Calculated properties

BaMo4O8(PO4)2 (space group I-42m), Ba interstitial, under the most favorable growth conditions for the defect by r2SCAN with HSE06 band edges (remark: further charges may be stable) => formation energy with Fermi level at valence band top (charge +2) 0.07 eV, formation energy with Fermi level at valence band top (charge +1) 2.27 eV
KAgHfTe2Se (space group P21/m), F on Te's site, site 2e at 0.78 0.25 0.06, in the growth that favours it most by r2SCAN+rVV10 with HSE06 band edges => formation energy with Fermi level at valence band top (charge +1) 1.23 eV, formation energy with Fermi level at valence band top (charge -1) 2.19 eV